DFT results

[PBE] hcp Co (space group P63/mmc): unit-cell edge length a = 2.488 Å, c-axis length = 4.024 Å, volumetric mass density = 9.072 g/cm3, mean distance to the closest neighbouring atom = 2.472 Å [measured: a = 2.507, c = 4.069 Å (hcp, 298 K), density 8.85 g/cm³ (α, hexagonal, 293 K)]
[PBE+U] K2GdNb5O15 (space group Cmmm): unit-cell edge length a = 10.50 Å, length of lattice vector b = 15.51 Å, c-axis length = 3.982 Å